Simulation summary

We ran GGA-PBEsol on a neutral vacant S site (Va_S) (next to 1 Co and 3 Cr) in CuCoCr4S8 (F-43m, no. 216) (28-atom cell, from the pure elements) (remark: doubtful: the cells may be in different spin or electronic states, so their differences needn't come from the stated change) and found that its defect formation enthalpy ΔH_f is 3.81 eV.
When a neutral Cu interstitial defect (Cu_i) in Cd2Hg2STe3 (Pmm2, no. 25) (32-atom cell, from the pure elements) is calculated with SOGGA (remark: doubtful: it includes the strain energy of another functional's geometry), the defect formation enthalpy ΔH_f is 1.23 eV.
We ran GGA-PBEsol on neutral Al on the Sn site (Al_Sn) (4-fold site) in La2Ir4AlSn3 (P-4m2, no. 115) (30-atom cell, from the pure elements) and found that its defect formation enthalpy ΔH_f is -0.58 eV.
When a neutral vacant Mg site (Va_Mg) in MgTiNi4 (F-43m, no. 216) (24-atom cell, from the pure elements) is calculated with LDA (remark: doubtful: it includes the strain energy of another functional's geometry), the defect formation enthalpy ΔH_f is 2.29 eV.
When a neutral vacant Hf site (Va_Hf) in Sc4HfNi5 (P4/mmm, no. 123) (40-atom cell, from the pure elements) is calculated with GGA-PBEsol, the defect formation enthalpy ΔH_f is 2.83 eV.
We ran vdW-DF2 on a neutral Cs vacancy in CsRbAgSb (P21/m) (32-atom cell, from the pure elements) (remark: doubtful: it includes the strain energy of another functional's geometry) and found that its defect formation enthalpy ΔH_f is 1.33 eV.
We ran PET-OMat-S+D3(BJ) (machine-learned potential) on neutral Hg on the S site (Hg_S) (site 1 of 5) in CdHg3ZnS5 (Cm, no. 8) (30-atom cell, from the pure elements) and found that its defect formation enthalpy ΔH_f is 3.41 eV.
We ran PET-MAD-S 1.6 (machine-learned potential) on a neutral Ru-on-Ge antisite in BaRu2Ge2 (Fddd) (30-atom cell, from the pure elements) and found that its defect formation enthalpy ΔH_f is 2.96 eV.
When a neutral vacant Mo site (Va_Mo) (site 2 of 2) in Mo2VSnS8 (P3m1, no. 156) (36-atom cell, from the pure elements) is calculated with rVV10, the defect formation enthalpy ΔH_f is 5.13 eV.
When a neutral vacant Zn site (Va_Zn) (site 3 of 3) in MgHg2Zn3Te6 (P3m1, no. 156) (48-atom cell, from the pure elements) is calculated with r²SCAN (remark: doubtful), the defect formation enthalpy ΔH_f is 2.30 eV.
When a neutral Na vacancy in NaTi2O4 (Fd-3m) (28-atom cell, from the pure elements) is calculated with BEEF-vdW (remark: doubtful: it includes the strain energy of another functional's geometry), the defect formation enthalpy ΔH_f is 1.52 eV.
We ran r²SCAN on a neutral N vacancy (site 3 of 8) in Zn3Al2Sn3N8 (Pm) (32-atom cell, from the pure elements) and found that its defect formation enthalpy ΔH_f is 2.65 eV.